## reaction COH* → OH* + C* on Sc/Si-terminated ScSi(010) (axes c < a < b)
rev-vdW-DF2 results
remark: this method missed its lab check; the program warned about an electronic state; no saddle, as the path falls straight to the products
E_a along the proposed path (from the adsorbed reactant): 0.00 eV

## B-Ta2O5 (C2/c), interstitial Fe, with the pure elements as reservoirs
rev-vdW-DF2 with HSE06 band edges results
remark: a lower state may be missing; not checked against measurements
formation energy with the Fermi level at midgap: -0.62 eV
energetically most favorable charge state, Fermi level halfway between VBM and CBM: 3 e

## reactant complex of the gas-phase reaction Ru(chd)(CO)2 + cyclo[NHSiH2NHSiH2] → RuH(cyclo[NSiH2NHSiH2])(chd)(CO)2, singlet; second reactant: a molecular model of a silazane ring of two Si; surface modeled: silicon nitride; chd: 1,3-cyclohexadiene
PBE0-D3(BJ)//ωB97X-D3(BJ) results
remark: not checked against measurements; a structure keeps a stray imaginary mode
ΔH(298 K) relative to separated reactants: -129.1 kJ mol⁻¹

## H-covered Si(110), reaction Si2H6(g) + H* → SiH3* + SiH4(g) (exchange with a surface group; the molecule's Si atom gives one of its own H atoms to the leaving group, and takes the surface's) at a surface Si atom, 1.25 nm² cell
r2SCAN+rVV10 results
TS distance between the two Si atoms that become bonded: 2.97 Å
TS bond distance Si-H, shorter of the two bonds formed in the reaction: 1.56 Å
distance between Si and H at the transition state, the longer of two bonds the reaction forms: 2.21 Å
TS bond length of the Si–Si bond that is cleaved: 2.60 Å
TS bond length of the shorter of the two Si–H bonds that are cleaved: 1.52 Å
R(Si-H) in the transition-state geometry, longer of the two bonds broken: 1.84 Å

## polar Pca2₁ ZrO2 with cation-site fractions of 12.5% Al and 12.5% Ta, 0 GPa, Zr24Al4Ta4O64 quasirandom supercell, single configuration
DFT (r2SCAN) results
remark: not checked against measurements
mean optical dielectric constant: 4.86

## reaction Me-amd* + HI* → HMe-amd* + I* on Ni(111), HMe-amd: N,N'-dimethylacetamidine, Me-amd: N,N'-dimethylacetamidinate
optB88-vdW//rev-vdW-DF2 results
remark: the same calculation in rev-vdW-DF2 missed its lab check
activation energy relative to the separately adsorbed reactants: 0.08 eV

## added Cu atom in a-TaN, seeded in the largest open-volume sites and relaxed, site-averaged
DFT (r2SCAN) results
remark: a learned potential made the glass
Bader effective charge of Cu at its stable site, positive for electron loss: 0.24 e
Bader volume of Cu at its equilibrium site: 12.4 Å3
magnetic moment of Cu at rest: 0.0 μB
d_NN of Cu at its relaxed site: 1.95 Å

## bare α-Al2O3(0001), C atom (in C4H10Ga; bonded to 2 H, C and Ga, and to Al of the surface) of reacted GaEt3 (split into C4H10Ga (on Al and O) and C2H5 (on Al)), coverage 0.73 per nm²
r2SCAN ΔSCF on r2SCAN+rVV10 geometries results
remark: its lab check passed, but had no case like this; other products may be lower
C 1s binding energy (referenced to the vacuum level of the adsorbate-free surface, calibrated to one measured line): 289.53 eV

## two-atom system of uncharged As and Sb in free space, lowest-energy electronic state found
scalar-relativistic r2SCAN results
highest occupied molecular orbital (HOMO) energy at r = 0.7 Å: -2.35 eV
highest occupied molecular orbital (HOMO) energy at r = 0.8 Å: -2.42 eV
highest occupied molecular orbital (HOMO) energy at r = 0.9 Å: -2.74 eV
highest occupied molecular orbital (HOMO) energy at r = 1 Å: -3.17 eV
highest occupied molecular orbital (HOMO) energy at r = 1.1 Å: -3.60 eV
highest occupied molecular orbital (HOMO) energy at r = 1.2 Å: -4.03 eV

## bixbyite diindium trioxide (No. 206), Ta_In defect, charge +2, on the In site with 6 O at 2.13 to 2.23 Å, atom: In with 6 O at 2.15 to 2.31 Å, 3.4 Å from the defect
HSE06 ΔSCF on r2SCAN geometries results
remark: such values missed their lab check, which had only other elements
In 3d XPS chemical shift vs. the equivalent site in the defect-free crystal: 0.87 eV
In 3d core-level shift with respect to the site-averaged pristine bulk value: 0.82 eV

## the gas-phase ligand exchange SiH2Cl2 + Zn(C2H5)2 → SiH2ClCH2CH3 + Zn(C2H5)Cl
PBE0-D3(BJ)//ωB97X-D3(BJ) results
remark: not checked against measurements
enthalpy of the singlet transition state relative to the separated reactants at 298 K: 68.7 kJ mol⁻¹

## Li2 Tl1 (No. 63), DFT-r2SCAN optimised structure, a_0 < c_0 < b_0
r2SCAN+SOC results
specific Sharvin conductance, (001) plane: 0.526 ×10¹⁵ S/m²
specific Sharvin conductance, (100) plane: 0.443 ×10¹⁵ S/m²
specific Sharvin conductance, (010) plane: 0.296 ×10¹⁵ S/m²
specific Sharvin conductance, (110) plane: 0.434 ×10¹⁵ S/m²
specific Sharvin conductance, (101) plane: 0.478 ×10¹⁵ S/m²
specific Sharvin conductance, (011) plane: 0.496 ×10¹⁵ S/m²

## aqueous cleavage of the Si-Si bond of Si(OSiH3)2(SiH3)-SiH3 (a cluster model of silicon under its native oxide) by HF, 3 additional explicit H₂O, etchant at 1 mol L⁻¹, associative reaction path
r2SCAN-D4/SMD//B3LYP-D4 results
remark: this method missed its lab check
complexation free energy at 25 °C (reactant complex minus separated reactants): 36.9 kJ mol⁻¹
first transition-state Gibbs energy referenced to infinitely separated reactants (silicon–fluorine bond formation and 2 hydrogen transfers, 25 °C): 45.4 kJ mol⁻¹
Gibbs free energy of the intermediate (adduct) relative to the separated reactants at 25 °C: 46.9 kJ mol⁻¹
G_rel of TS2 (Si–Si scission + 2 H transfers, 25 °C, zero at isolated reactants): 79.2 kJ mol⁻¹
Gibbs free energy change from the separated reactants to the product complex at 25 °C: -90.9 kJ mol⁻¹

## amorphous InGaZnO4 (a-InGaZnO4), In atom (bonded to 5 O; 2.77 Å from the defect) at interstitial H (charge +1; as a hydroxyl; nearest metals Ga at 2.4 Å, Ga at 2.6 Å, In at 2.7 Å, In at 2.8 Å and In at 2.8 Å)
HSE06 on r2SCAN geometries results
remark: such values missed their lab check, which had only other elements; a learned potential made the glass
¹¹⁵In quadrupolar coupling constant C_Q: 146 MHz

## surface reaction Ru(CH2CHCH2)(ads) + O(ads) → Ru(CH2CHCH)(ads) + OH(ads) on Ru(0001)
RPBE//rev-vdW-DF2 results
activation energy relative to the separately adsorbed reactants: 1.81 eV

## alpha-beryllium monoxide, Hf_Be defect
hybrid DFT (HSE06) results
remark: spin-orbit coupling matters here, and is left out; less sure for a partly filled d or f shell; the host's gap may be too narrow
E(+1/+2) - E_VBM: 5.60 eV
E_CBM - E(+1/+2): 3.96 eV
E(0/+1) - E_VBM: 6.76 eV
E_CBM - E(0/+1): 2.81 eV
E(-1/0) - E_VBM: 7.81 eV
E_CBM - E(-1/0): 1.75 eV